Compound & Space group & Theory & Calculated E$_{gap}$ [eV] \\
\hline
cubic CoScTe & F$\bar{4}$3m, no. 216 & r2SCAN+rVV10 & 1.05 \\
Ti5Si2Sb & I4/mcm & r2SCAN & 0.00 \\